- ZB indium(III) phosphide, substitutional silicon on the indium site paired with a vacant indium site (SiIn–VIn): HSE06 hybrid DFT (remark: Si_In–v_In can rearrange into a lower defect; v_In can rearrange into a lower defect) pair binding energy for Si<sub>In</sub>[+] + Va<sub>In</sub>[-] → (Si<sub>In</sub>-Va<sub>In</sub>)[0] (> 0 is attractive) 0.53 eV, pair binding energy for Si<sub>In</sub>[+] + Va<sub>In</sub>[2-] → (Si<sub>In</sub>-Va<sub>In</sub>)[-] (> 0 is attractive) 0.73 eV, pair binding energy for Si<sub>In</sub>[+] + Va<sub>In</sub>[3-] → (Si<sub>In</sub>-Va<sub>In</sub>)[2-] (> 0 is attractive) 0.94 eV
- potassium tetrahydroborate in P4<sub>2</sub>/nmc, vacant hydrogen site (VH), at the chemical potentials of the host's decomposition phases: r²SCAN with HSE06 band edges formation energy at the VBM for charge state +1 -1.96 eV, formation energy at the VBM for charge state 0 1.29 eV, formation energy at the VBM for charge state -1 7.53 eV
- Zr<sub>7</sub>P<sub>4</sub> (100) surface in C2/m, outermost layer Zr, subsurface Zr and ZrP: r2SCAN meta-GGA E<sub>surf</sub> 1.89 J m⁻²
- Mg<sub>2</sub>Ti<sub>3</sub>O<sub>8</sub> in P6<sub>3</sub>mc, vacant oxygen site (VO), multiplicity 6, Wyckoff letter c, fractional position 0.16, 0.84, 0.27: r²SCAN with HSE06 band edges (remark: further charges may be stable) number of unpaired electrons in the +2 charge state 0.00, number of unpaired electrons in the +1 charge state 1
- TaW8Mo3 in C2/m, (20-1) surface, ending in half a plane of Ta over Mo: r2SCAN meta-GGA E<sub>surf</sub> 3.95 J m⁻²
- BaZrO3 in R-3c, self-trapped electron: r2SCAN meta-GGA (remark: no self-trapped carrier was found) polaron self-trapping energy 0.00 eV
- TaTe<sub>4</sub>I in P-1, substitutional selenium on the iodine site (SeI): r²SCAN+rVV10 with HSE06 band edges number of unpaired electrons in the +1 charge state 0.00, number of unpaired electrons in the 0 charge state 1, number of unpaired electrons in the -1 charge state 0.00
- Cu<sub>3</sub>Sn (001) surface in I4/mmm, outermost layer a half-occupied layer of CuSn, subsurface 2 Cu: r2SCAN meta-GGA outward relaxation of surface Sn atoms relative to the slab center -0.31 Å, outward relaxation of surface Cu atoms relative to the slab center -0.75 Å
- fluorite-type cobalt disilicide in Fm-3m, dilute-limit Sc incorporation: r2SCAN meta-GGA (remark: it replaces Si; with a chemical potential of -0.25 eV for the replaced atom) ΔH<sub>sol</sub> (elemental solute reference) 0.44 eV
- SiC, Fe migration by the interstitial mechanism, 3C, charge +2: RPA+ on HSE06's orbitals (remark: At the highest saddle the closed shell isn't the lowest electronic state; If the spin changes on the way, to 4 unpaired electrons, the barrier in r2SCAN could be as low as 2.76 eV; If the spin changes on the way, to 4 unpaired electrons, the barrier in HSE06 could be as low as 2.55 eV; If the spin changes on the way, to 2 unpaired electrons, the barrier in r2SCAN in the smaller cell could be as low as 2.86 eV; this method missed its lab check) barrier to long-range migration in 3D 3.39 eV
- B-tantala, substitutional boron on the oxygen site (BO), crystallographic site 8f, atomic coordinates (0.11, 0.45, 0.97): r²SCAN with HSE06 band edges (remark: further charges may be stable) emission linewidth at 300 K for hole capture by the 0 charge state 0.54 eV
- MnSnSb (111) surface in Fmmm, outermost layer Sb, subsurface Mn: r2SCAN meta-GGA scalar surface stress ½ Tr f (positive if tensile) 1.4 N/m
- Cu<sub>2</sub>CdSnTe<sub>3</sub>Se in I-42m, disordered solid solution: r²SCAN+rVV10 formation enthalpy -0.28 eV per atom
- Y<sub>3</sub>CuSnS<sub>7</sub> (10-10) surface in P6<sub>3</sub>, outermost layer a half-occupied layer of Cu, subsurface S, from the bulk band edges: HSE06 hybrid DFT ionization potential (IP) 6.48 eV
- Cs<sub>2</sub>Te<sub>2</sub> (110) surface in Pbam, outermost layer Cs, subsurface Te, from the bulk band edges: r²SCAN+rVV10 ionization potential (IP) 2.44 eV
- NaTl-type LiZn (110) surface in Fd-3m, outermost layer LiZn, subsurface LiZn: r2SCAN meta-GGA E<sub>surf</sub> 0.91 J m⁻²
- Li<sub>5</sub>La<sub>5</sub>Si<sub>4</sub>N<sub>12</sub> (100) surface in P-4b2, outermost layer Si, subsurface LiN, from the bulk band edges: HSE06 hybrid DFT ionization potential (IP) 4.82 eV
- potassium hydrogen cyanamide (011) surface in P2<sub>1</sub>2<sub>1</sub>2<sub>1</sub>, outermost layer H, subsurface H and N: r²SCAN+rVV10 E<sub>surf</sub> 0.30 J m⁻²
- Ba<sub>2</sub>Zn<sub>3</sub>As<sub>2</sub>O<sub>2</sub> (103) surface in I4/mmm, outermost layer a half-occupied layer of ZnO, subsurface BaZn, from the bulk band edges: HSE06 hybrid DFT electron affinity χ 2.48 eV
- Ho<sub>3</sub>PON<sub>4</sub> (112) surface in I4/mcm, outermost layer a half-occupied layer of P<sub>2</sub>O<sub>2</sub>, subsurface N: r2SCAN meta-GGA (remark: 4f levels left out) scalar surface stress ½ Tr f (positive if tensile) 1.2 N/m
- La<sub>3</sub>BeAlS<sub>7</sub> in P6<sub>3</sub>, substitutional nitrogen on the sulfur site (NS), multiplicity 6, Wyckoff letter c, fractional position 0.08, 0.22, 0.55: HSE06 hybrid DFT (+/-) thermodynamic transition level above the valence band edge 1.07 eV, (+/-) thermodynamic transition level below the conduction band edge 1.93 eV
- K2Te in Fm-3m, (331) surface, ending in K over Te, from the bulk band edges: HSE06 hybrid DFT electron affinity χ 1.51 eV
- La<sub>3</sub>Ni<sub>4</sub>Ge<sub>4</sub> (107) surface in Immm, outermost layer Ni, subsurface Ni and 2 Ge: r2SCAN meta-GGA workfunction 3.47 eV
- MnGaGe in P4/nmm, dilute-limit P incorporation: r2SCAN meta-GGA (remark: it replaces Ge; with a chemical potential of 0.0 eV for the replaced atom) ΔH<sub>sol</sub> (elemental solute reference) -0.42 eV